DFT-HSE06 gives the (Cl(O) + Y(Al)) complex in α-Al2O3 in R-3c (charge 0, spin 1/2, about C1 symmetry, nucleus: O with 3 Al at 1.83 to 1.97 Å and 1 Y at 2.35 Å, 2.35 Å from the atom with the most spin) (remark: this charge is never the stable one) a principal ¹⁷O hyperfine value (smallest in size) of -11.4 MHz, a principal ¹⁷O hyperfine value (middle in size) of -11.4 MHz, a principal ¹⁷O hyperfine value (largest in size) of -17.9 MHz and a core-polarization part of the isotropic ¹⁷O hyperfine coupling of 0.92 MHz.